Computed values

At the r2SCAN level, Ag₁₆Zn₁₅MnF₄₈ in I4/mmm shows a calculated band gap of 0.00 eV. At the HSE06 level, MgAl₂SbAsSe₄ in P3m1 shows a calculated band gap of 1.88 eV. At the r²SCANh level, NaThTaO₅ in P4/nmm shows a calculated band gap of 5.86 eV. At the HSE06 level, AlSi₂C₂N in P6₃mc shows a calculated band gap of 3.85 eV.